1. elemental sulfur (R-3): diffusion Monte Carlo on cohesion (with LDA's fixed nodes) DMC cohesive energy 2.83 eV atom⁻¹; vs lab value: S (Fddd): cohesive energy 279 kJ/mol (atomisation enthalpy)
2. cristobalite-type boron arsenate (I-4): diffusion Monte Carlo on cohesion (with LDA's fixed nodes) DMC cohesive energy 5.26 eV atom⁻¹
3. La4O4(SO4)S (C2): diffusion Monte Carlo on cohesion (with LDA's fixed nodes) DMC cohesive energy 6.20 eV atom⁻¹
4. Ca3Al2As4 (C2/c): diffusion Monte Carlo on cohesion (with LDA's fixed nodes) DMC cohesive energy 3.75 eV atom⁻¹
5. Zr2N2S (P-3m1): diffusion Monte Carlo on cohesion (with LDA's fixed nodes) DMC cohesive energy 6.87 eV atom⁻¹
6. Cs2IBr (R-3m): diffusion Monte Carlo on cohesion (with LDA's fixed nodes) DMC cohesive energy 3.04 eV atom⁻¹
7. magnesium selenite (Pnma): diffusion Monte Carlo on cohesion (with LDA's fixed nodes) DMC cohesive energy 4.16 eV atom⁻¹
8. scandium sesquiselenide (Fddd): diffusion Monte Carlo on cohesion (with LDA's fixed nodes) DMC cohesive energy 4.96 eV atom⁻¹; vs lab value: cohesive energy 4.91 eV per atom (heats of formation)
9. MgBe2As2 (P-3m1): diffusion Monte Carlo on cohesion (with LDA's fixed nodes) DMC cohesive energy 3.25 eV atom⁻¹
10. B3O4F (Cmc2_1): diffusion Monte Carlo on cohesion (with LDA's fixed nodes) DMC cohesive energy 6.42 eV atom⁻¹
11. Sc3SbSe6 (C2/m): diffusion Monte Carlo on cohesion (with LDA's fixed nodes) DMC cohesive energy 4.45 eV atom⁻¹
12. beryllium selenate (I-4): diffusion Monte Carlo on cohesion (with LDA's fixed nodes) DMC cohesive energy 4.29 eV atom⁻¹
13. RbClF2 (I4/mcm): diffusion Monte Carlo on cohesion (with LDA's fixed nodes) DMC cohesive energy 2.61 eV atom⁻¹
14. Be2SeS (I-42d): diffusion Monte Carlo on cohesion (with LDA's fixed nodes) DMC cohesive energy 4.20 eV atom⁻¹
15. Ca4SbPO (I4mm): diffusion Monte Carlo on cohesion (with LDA's fixed nodes) DMC cohesive energy 4.01 eV atom⁻¹
16. Ruddlesden-Popper Ba2ZrO4 (I4/mmm): diffusion Monte Carlo on cohesion (with LDA's fixed nodes) DMC cohesive energy 6.41 eV atom⁻¹